Calculated properties

According to r2SCAN meta-GGA, TiV4Cr (F-43m, cubic) (remark: doubtful: a missing or small moment may come from starting with too little spin, or none) has a volume of 14 Å³ per atom.
According to SG4, ordered SnS0.75Te0.25 (Cmmm, orthorhombic) (at 4 GPa) has a volume of 24 Å³ per atom.